Mn4CrV3 (No. 123) by r2SCAN -> mean interband ε2 from 800 to 2500 nm 18
Ca11C2N10 (No. 136) by r2SCAN -> gap slope with pressure 11.0 meV/GPa, computed gap slope with log volume -0.83 eV, computed least direct gap slope with log volume -0.83 eV, hydrostatic bulk modulus 75.5 GPa
Sn3Cu2La2 (No. 63) by r2SCAN -> formation energy -0.61 eV/atom
Co3Ca3N5 (No. 2) by HSE06 -> computed band gap 0.66 eV
RaFe2S4 (I4/m) by r2SCAN -> field gradient Vzz (Ra) 13.6 ×10²¹ V/m², field gradient's asymmetry (Ra) 0.00, field gradient Vzz (Fe) -2.41 ×10²¹ V/m², field gradient's asymmetry (Fe) 0.00, field gradient Vzz (S) -4.90 ×10²¹ V/m², field gradient's asymmetry (S) 0.18
Al6Ag5 (No. 8) by r2SCAN -> volume 16.4 Å³/atom
InY3N (No. 194) by r2SCAN -> magnetic moment 0.20 μB/atom
CdLaCsS3 (No. 63) by r²SCAN+rVV10 -> electrons per atom (filled shells, Cs 5p) 6.0, band centre from the valence band top (filled shells, Cs 5p) -7.29 eV, electrons per atom (filled shells, La 5d) 1.8, electrons per atom (filled shells, La 4f) 0.2, band centre from the valence band top (filled shells, La 4f) -0.64 eV, electrons per atom (filled shells, Cd 4d) 10
Ca6Co3FeO12 (C2) by r²SCAN+U -> elastic constant (C44) 66.5 GPa, elastic constant (C55) 108 GPa, elastic constant (C66) 70.0 GPa, elastic constant (C15) 37.0 GPa, elastic constant (C25) -13.0 GPa, elastic constant (C35) 8.3 GPa
C20H28S4 (No. 2) by r²SCAN+rVV10 -> nearest neighbours (C–H) 1.09 Å, nearest neighbours (C–C) 1.34 Å, nearest neighbours (C–S) 1.74 Å
Ba3GeO (Pm-3m) by r²SCAN+rVV10 -> volume 30.5 Å³/atom
Ca2GaSnN (P21/m) by r2SCAN (remark: metallic, and in good metals electrons carry most of the heat) -> bulk over shear modulus 1.55, longitudinal sound speed 4.83 km/s, transverse sound speed 2.85 km/s, mean sound speed 3.15 km/s, Debye temperature 333 K, minimum lattice thermal conductivity 0.74 W/(m K)
Ir2ZrGa (I4/mmm) by r2SCAN -> volume 15.8 Å³/atom
PdNi2Sc5 (No. 140) by r2SCAN -> absorption of a small sphere in water (400 to 700 nm) 19 μm²/μm³, absorption of a small sphere in water (700 to 1350 nm) 5.4 μm²/μm³
Bi2CaF12 (No. 2) by r²SCAN+rVV10 -> mean Bader charge (Ca) 1.72 e, mean Bader charge (Bi) 3.02 e, mean Bader charge (F) -0.65 e
Ni2LaSrGe4 (No. 38) by r2SCAN -> quadrupole coupling size (La) 19.9 MHz, highest NQR line (La) 3.94 MHz